Computed values

We ran r2SCAN on BaO6PrSbZn in R3 (remark: 4f moments left out) and found that its net magnetic moment μ is 0.00 μB per atom.

We ran r2SCAN+rVV10 on O7WZr2 in P21 and found that its net magnetic moment μ is 0.00 μB per atom.

We ran r2SCAN+rVV10 on GaHfO5Sc in P-1 and found that its net magnetic moment μ is 0.00 μB per atom.

When Mg3Sn in I4/mmm is calculated with r2SCAN, the net magnetic moment μ is 0.00 μB per atom.

When LiO12Ta12 in P4/mmm is calculated with r2SCAN, the net magnetic moment μ is 0.00 μB per atom.

When Ni4Pd in R-3m is calculated with r2SCAN+rVV10, the net magnetic moment μ is 0.66 μB per atom.

When SrNiAlSi2 in P4/nmm is calculated with r2SCAN, the net magnetic moment μ is 0.00 μB per atom.

We ran r2SCAN on LiGa2AsSe2 in I-4m2 and found that its net magnetic moment μ is 0.00 μB per atom.

When Co4Ni8Zn3Ga in Pm-3m is calculated with r2SCAN, the net magnetic moment μ is 0.65 μB per atom.

We ran r2SCAN on CrGeTm in Cmcm (remark: 4f moments left out) and found that its net magnetic moment μ is 0.00 μB per atom.

When Li4NbO5 in P-1 is calculated with r2SCAN, the net magnetic moment μ is 0.00 μB per atom.

When Cu2O6RhTi in Pnnm is calculated with r2SCAN, the net magnetic moment μ is 0.00 μB per atom.

We ran r2SCAN+U on Mg6MnV2O9 in C2/m and found that its net magnetic moment μ is 0.00 μB per atom.

When O4WY in P2/c is calculated with r2SCAN+U, the net magnetic moment μ is 0.00 μB per atom.

We ran r2SCAN on AlBiK in Pbcm and found that its net magnetic moment μ is 0.00 μB per atom.

When Mg7Mn5O16V4 in P4mm is calculated with r2SCAN+U, the net magnetic moment μ is 0.00 μB per atom.